{"formula": "Ni_i (intralayer) in free-standing monolayer 1T-PtSe2", "xc": "rev-vdW-DF2", "remark": "such values missed their lab check", "transition level above valence band (0/-1) [eV]": 1.20, "transition level below conduction band (0/-1) [eV]": 0.11, "transition level relative to the vacuum level (0/-1) [eV]": -4.67}
{"formula": "the gas-phase dissociation Hf(vinyl)(OMe)3⁻ → Hf(OMe)3 + C2H3⁻", "xc": "ωB97M-V//ωB97X-D3(BJ)", "remark": "not checked against measurements; the ion is at best metastable", "dissociation energy at 0 K [eV]": 2.47}
{"formula": "a-InGaZnO (In:Ga:Zn = 2:1:2)", "case": "O atom (neighbours Zn at 1.90 Å (which has 4 O), Zn at 2.05 Å (4 O), In at 2.14 Å (6 O); 2.98 Å from the defect) at an O vacancy (charge +2; the missing O was bonded to 1 In, 1 Ga and 1 Zn; nearest metals Zn at 2.3 Å, Ga at 2.7 Å, In at 3.0 Å, In at 3.1 Å and Ga at 3.4 Å)", "xc": "HSE06 ΔSCF on r2SCAN geometries", "remark": "not checked against measurements; a learned potential made the glass; without the cell's charged background, about 0.2 eV higher per unit of positive charge", "core-level O 1s binding-energy shift (relative to its element's mean in the defect-free film) [eV]": -0.76}
{"formula": "amorphous Ta2O5 with 4.7 OH/nm²", "case": "reaction O-H* + Hf(MeCp)2Me(OMe) → O-Hf(MeCp)2Me* + MeOH (Hf(MeCp)2Me(OMe) = methoxo(methyl)bis(methylcyclopentadienyl)hafnium), 1.27 nm² cell, gas at 10 Pa", "xc": "transition-state theory on ωB97M-V//r2SCAN+rVV10", "remark": "r2SCAN+rVV10 missed its lab check on sticking probabilities; one patch of a glass that a learned potential made; the adsorbed molecule has a nearly broken bond; the slab has a lower form; with estimated vibrations", "log10 of the net rate per site in s⁻¹, ignoring competing reactions (150 °C)": 3.7, "log10 of the net rate per site in s⁻¹, ignoring competing reactions (250 °C)": 4.1, "log10 of the net rate per site in s⁻¹, ignoring competing reactions (350 °C)": 4.0, "log10 of the net rate per site in s⁻¹, ignoring competing reactions (450 °C)": 3.7}